Calculated properties

When O-deficient site (V_O) with added N close to the a-HfO2/a-In2O3 interface (6.5 Å into the a-In2O3 from interface 1) is calculated with HISS (remark: one site in one model; shallow levels aren't counted; includes a wider rearrangement of the stack), the stable charge across the gap of amorphous In2O3 is 4 e.